Simulation summary

1. Co3PtSi4 (#146): r²SCAN, with independent particles film extinction coefficient at 193 nm 2.69, film refractive index at 193 nm 2.62, thickness for OD 3 at 193 nm 38 nm
2. Ta4InSnB4 (#187): r²SCAN, with independent particles film extinction coefficient at 193 nm 2.35, film refractive index at 193 nm 1.86, thickness for OD 3 at 193 nm 45 nm
3. nickelphosphide (trinickel phosphide): r²SCAN, with independent particles film extinction coefficient at 193 nm 1.56, film refractive index at 193 nm 1.97
4. Zn5CrSn5N12 (#7): r²SCAN with the gap of HSE06, with independent particles film extinction coefficient at 193 nm 1.23, film refractive index at 193 nm 2.21
5. MgZn2N2 (#73): r²SCAN with the gap of HSE06, with independent particles film extinction coefficient at 193 nm 1.37, film refractive index at 193 nm 2.42
6. ordered In0.875Al0.125Sb (#216): r²SCAN+rVV10 with the gap of HSE06, with independent particles film extinction coefficient at 193 nm 2.26, film refractive index at 193 nm 0.83
7. GaAlS3 (Cc): r²SCAN with the gap of HSE06, with independent particles film extinction coefficient at 193 nm 1.40, film refractive index at 193 nm 2.94
8. thortveitite-type scandium digermanate: r²SCAN with the gap of HSE06, with independent particles film extinction coefficient at 193 nm 0.05, film refractive index at 193 nm 2.38
9. rhenium triboride (#194): r²SCAN, with independent particles film extinction coefficient at 193 nm 2.11, film refractive index at 193 nm 2.37
10. BaRe2O6 (#55): r²SCAN, with independent particles film extinction coefficient at 193 nm 0.46, film refractive index at 193 nm 1.70, thickness for OD 3 at 193 nm 230 nm
11. MnOsAl3 (P4/mmm): r²SCAN, with independent particles film extinction coefficient at 193 nm 2.50, film refractive index at 193 nm 2.19, thickness for OD 3 at 193 nm 42 nm
12. La9BiP6S2 (#148): r²SCAN, with independent particles film extinction coefficient at 193 nm 2.03, film refractive index at 193 nm 2.07, thickness for OD 3 at 193 nm 52 nm